copper cobalt platinum sulfide CuCoPtS4 (Imma, #74) by HSE06 => calculated direct band gap 1.83 eV, calculated band gap in the presence of spin-orbit coupling 1.17 eV, calculated spin-orbit-corrected direct band-gap energy 1.83 eV
francium silver gold sulfide FrAg2AuS2 (C2/m, #12) by r2SCAN+rVV10 => calculated direct band gap 2.41 eV, calculated band gap in the presence of spin-orbit coupling 1.89 eV, calculated spin-orbit-corrected direct band-gap energy 2.30 eV
AgPN2 (I-42d) by HSE06 => calculated direct band gap 4.16 eV, calculated band gap in the presence of spin-orbit coupling 3.30 eV
sodium barium phosphide NaBaP (P-62m, #189) by GW (G0W0 from r2SCAN) => calculated direct band gap 1.81 eV, VBM quasiparticle weight Z 0.74, quasiparticle renormalization factor Z at the CBM 0.78, calculated band gap in the presence of spin-orbit coupling 1.81 eV, calculated spin-orbit-corrected direct band-gap energy 1.81 eV